amorphous MoO3 with 4.1 OH per nm² (a model of molybdenum's native oxide), MoCl5 adsorbed on a full inhibitor layer of acetic acid (bound by AcOH + OH* → C2H3O2* + H2O; 4.1 per nm²), less one molecule per cell,, 1.46 nm² cell by transition-state theory on HSE06-D3(BJ)//r2SCAN+rVV10 (remark: not checked against measurements; a structure isn't fully relaxed; one patch of a glass that a learned potential made; the reference layer relaxed to a lower form; with estimated vibrations) => Arrhenius E_des for intact molecular desorption at 400 °C 0.72 eV, log10 of the rate coefficient for molecular desorption in s⁻¹ at 250 °C 10.4, log10 of the rate coefficient for molecular desorption in s⁻¹ at 400 °C 11.9, log10 of the rate coefficient for molecular desorption in s⁻¹ at 550 °C 12.9
bare (111) face of copper, reaction [C5H7O2]* + Ru(PhEt)(Et-chd) → [C5H7O2]Ru(PhEt)* + Et-chd (Ru(PhEt)(Et-chd) = (1-ethyl-1,4-cyclohexadiene)(ethylbenzene)ruthenium) at a full inhibitor layer of acetylacetone (enol) (bound by Hacac → C5H7O2* + ½ H2; 2.7 per nm²), 1.48 nm² supercell by r2SCAN+rVV10 (remark: not checked against measurements) => ΔE_rxn (separated reactants → separated products) -0.04 eV
bare (110) face of tungsten, reaction Hf(OiPr)4 → Hf(OiPr)3* + OiPr* (Hf(OiPr)4 = tetraisopropoxohafnium) at a full inhibitor layer of aniline (bound by aniline → C6H6N* + ½ H2; 2.7 per nm²), less one molecule per cell,, 1.48 nm² supercell by optB88-vdW//r2SCAN+rVV10 (remark: not checked against measurements; a lower path may exist; an unconfirmed saddle) => ΔE_TS (vs. separated reactants) -1.28 eV, transition-state energy relative to the adsorbed state 0.10 eV, shift of the transition-state energy by the inhibitor, inhibited less uninhibited surface, each at its best site 1.78 eV
a-SiO2 with an OH site density of 4.1 sites/nm², (cyclopentadienyl)tris(dimethylamido)hafnium adsorbed on a full inhibitor layer of octylphosphonic acid (bound by OctPO3H2 + OH* → PC8H18O3* + H2O; 4.1 per nm²), less one molecule per cell,, 1.45 nm² supercell by transition-state theory on HSE06-D3(BJ)//r2SCAN+rVV10 (remark: not checked against measurements; one patch of a glass that a learned potential made; the reference layer relaxed to a lower form; the slab has a lower form; with estimated vibrations) => Arrhenius E_des for intact molecular desorption at 250 °C 0.69 eV, log10 of the rate coefficient for molecular desorption in s⁻¹ at 150 °C 10.9, log10 of the rate coefficient for molecular desorption in s⁻¹ at 250 °C 12.5
bare (0001) face of ruthenium, reaction CCTBA → Co2(CO)5(C6H10)* + CO* (CCTBA = dicobalt hexacarbonyl tert-butylacetylene) at a full inhibitor layer of aniline (bound by aniline → C6H6N* + ½ H2; 1.9 per nm²), in-plane cell area 1.57 nm², pressure of the gas 10 Pa by transition-state theory on optB88-vdW//r2SCAN+rVV10 (remark: not checked against measurements; from a constrained structure, not a true saddle; other bonds change too; the top may be a constrained point on the way into the layer; with estimated vibrations) => log10 of net reaction events per site per second at 150 °C, disregarding competing reactions 4.1, log10 of net reaction events per site per second at 250 °C, disregarding competing reactions 4.1, log10 of net reaction events per site per second at 350 °C, disregarding competing reactions 3.7
TiN(111) with a full O overlayer on the next-layer N sites, a third of it H-terminated, carrying O-WF5* from WF6 + O-H* → O-WF5* + HF, H2 adsorbed, in-plane cell area 0.93 nm², pressure of the gas 10 Pa by transition-state theory on rev-vdW-DF2//r2SCAN+rVV10 (remark: not checked against measurements) => log10(θ) at adsorption-desorption equilibrium for the intact molecule, 250 °C, reactions ignored -7.0
hydroxylated monoclinic HfO2(-111) slab with a terminal OH density of 2.3 nm⁻² and a bridging OH density of 2.3 nm⁻², inhibitor layer of (dimethylamino)trimethylsilane (bound by SiMe3(NMe2) + H* → SiC3H9* + C2H7N), 1.31 nm² supercell by rev-vdW-DF2//r2SCAN+rVV10 (remark: r2SCAN+rVV10 missed its lab check on layers' densities and losses) => differential reaction energy per molecule between coverages of 0 and 0.8 nm⁻² -0.91 eV